DFT results

According to LDA, Ca₂NiAgC (#123) has a near-Fermi-level density of states (DOS, window half-width ≈ 0.4 eV) of 0.399 states/eV per atom.
According to BLYP, CaMg₅Ga₂ (#71) has a near-Fermi-level density of states (DOS, window half-width ≈ 0.2 eV) of 0.378 states/eV per atom.
According to HSE06, a (110) slab of La₂YCu₃O₆ (#12) (film thickness 10.8 Å) has an E_vac − E_VBM of 4.91 eV.
According to GGA-PBEsol, a (110) slab of RuPt₅ (#123) (film thickness 5.8 Å) (remark: doubtful) has a near-Fermi-level density of states (DOS, window half-width ≈ 0.2 eV) of 1.453 states/eV per atom.
At the r²SCAN level, a 2D sheet of WSTe shows an electron affinity of 3.83 eV.
At the GGA-PBEsol level, Ta substituting for U in KU2Se6 (Immm) (25% Ta) shows an a-axis lattice constant of 3.833 angstrom, a lattice constant b of 5.442 angstrom, a lattice parameter c of 21.69 angstrom, a doped-site bond distance d_avg, averaged over the 8 nearest neighbours of 2.719 angstrom and a relative change in mean atomic volume of -2.456 %.
At the LDA level, Ag substituting for Zn in CdHg2ZnTe4 (P-42m) (1 in 4) (remark: doubtful: it includes the strain energy of another functional's geometry) shows a substitution energy E_sub of 0.97 eV.
As measured, Ga2O3 (C2/m) has an electron affinity of 4 eV (approximate). According to LDA, a (0001) slab of corundum-type Ga₂O₃ (film thickness 6.7 Å) has an electron affinity of 4.60 eV.
According to r²SCAN, a tin-on-phosphorus substitution (site 2 of 2) in BaCoP₂O₇ (#2) (substituted fraction x = 1/8) has a net μ_spin per cell of 13 μB and a highest spin moment of any atom of 2.766 μB.
According to LDA, a silicon-on-carbon substitution in U₂RhC₂ (#139) (substituted fraction x = 1/10) has a near-Fermi-level density of states (DOS, window half-width ≈ 0.4 eV) of 1.796 states/eV per atom, a spin polarisation of the electronic states near the Fermi level of 23.26 %, a net μ_spin per cell of 5.702 μB and a highest spin moment of any atom of 0.934 μB.
At the r²SCAN level, a (112̄0) slab of Ta₂NbWC₃ (#160) (film thickness 7.7 Å) shows an average nearest-neighbor distance ⟨d_NN⟩ of 2.089 angstrom, a film thickness (nucleus to nucleus) of 6.264 angstrom and a shortest interatomic contact of 1.994 angstrom.
According to r²SCAN, Cr substituting for Ti in corundum-type Ti2O3 (R-3c) (25% Cr) (remark: doubtful) has a lattice parameter c of 13.74 angstrom and a doped-site bond distance d_avg, averaged over the 6 nearest neighbours of 2.008 angstrom.
According to GGA-PBEsol, a boron-on-nitrogen substitution (site 1 of 2) in arsenopyrite-type IrN₂ (substituted fraction x = 1/24) has a substitution energy E_sub of 0.38 eV.
According to mBEEF, Cr substituting for Mo (site 4 of 5) in W3Mo5 (Pmm2) (20% Cr) has a near-Fermi-level density of states (DOS, window half-width ≈ 0.4 eV) of 0.550 states/eV per atom.
At the LDA level, a 2D sheet of CuS₂C₂O₆F₆ (#2) (layer count 1) shows a magnetic moment per atom of 0.00 μB per atom.
According to GGA-PBEsol, a neutral Sn-on-In antisite in Au4Ag5InSn2 (P3m1) (48-atom cell, from the pure elements) has an E_f of 0.14 eV.
According to r²SCAN, a silicon-on-arsenic substitution in GaAlAsSb (#115) (substituted fraction x = 1/8) has an a-axis lattice constant of 4.170 angstrom, a lattice parameter c of 11.89 angstrom, a doped-site bond distance d_avg, averaged over the 4 nearest neighbours of 2.431 angstrom and a relative change in mean atomic volume of -0.114 %.
According to r2SCAN+D3(BJ), a neutral tungsten-on-titanium antisite defect in W₂TiMoS₈ (#156) (48 atoms per supercell) has a mean radial shift ⟨Δr⟩ of the defect's first neighbours (negative if inward) of -0.014 angstrom and a maximum displacement of a host atom from its unrelaxed position of 0.024 angstrom.
According to HSE06, a (100) slab of CaPdAuGa₂ (#129) (film thickness 6.3 Å) has a work function of 3.65 eV.
At the HSE06 level, In₇GaP₇As (#6) shows a calculated max. energy gap near E_F of 1.278 eV and a calculated highest occupied to lowest unoccupied eigenvalue gap of 1.278 eV.
According to PET-MAD-S 1.6 (machine-learned potential), a neutral vacant boron site in Y₂Pt₂Pd₄B (#139) (36-atom supercell, elemental reference states) has an E_f of 0.56 eV.
At the HSE06 level, a (100) slab of SiGe (#58) (H-terminated 11.1 Å slab) shows a calculated lowest direct band-gap energy E_dir of 1.843 eV.
According to MS-B86bl, a silicon-on-indium substitution in B1 InAs (25% Si substitution) has a near-Fermi-level density of states (DOS, window half-width ≈ 0.4 eV) of 0.422 states/eV per atom.
According to r²SCAN, Nb substituting for W (next to 6 Se) in W3MoSe3Te5 (P3m1) (1 in 9) (remark: doubtful: it includes the strain energy of another functional's geometry) has a substitution energy E_sub of -1.52 eV.
At the r²SCAN level, a tantalum-on-tin substitution in a sheet of SnTeS₄ (substituted fraction x = 1/12) shows an E_vac − E_VBM of 5.62 eV.
According to HSE03, Zn substituting for Pd (site 2 of 4) in PtPd9Bi2 (P4/mmm) (1 in 18) has a near-Fermi-level density of states (DOS, window half-width ≈ 0.4 eV) of 0.464 states/eV per atom.
At the HSE06 level, a neutral native niobium interstitial in InNbO₄ (#30) (24 atoms per supercell) shows a calculated max. energy gap near E_F of 2.055 eV, a calculated highest occupied to lowest unoccupied eigenvalue gap of 0.889 eV, a net μ_spin per cell of 1 μB and a highest spin moment of any atom of 0.299 μB.
At the MACE-MPA-0 (machine-learned potential) level, a beryllium-on-silicon substitution (12-fold site) in TiSi₂ (#15) (substituted fraction x = 1/20) shows a substitution energy E_sub of 0.25 eV.
According to rev-vdW-DF2, a 2D sheet of Al₂Si₂P₃Br₃ (#157) (layer count 1) has an E_form of -0.41 eV per atom.
At the r²SCAN level, a (001) slab of GdP₅ (#11) (film thickness 5.2 Å) (remark: doubtful: the cells may differ in a second way, such as a distortion that only some of them made, so their differences needn't come from the stated change) shows a magnetic moment per atom of 1.23 μB per atom.
At the mTASK level, YAgCuIn (#216) shows a near-Fermi-level density of states (DOS, window half-width ≈ 0.2 eV) of 0.296 states/eV per atom and an average electron speed at the Fermi level of 8.338 10⁵ m/s.
According to MACE-MPA-0 (machine-learned potential), SnPb₃O₈ (#6) has a V/N of 13.5 Å^3/atom.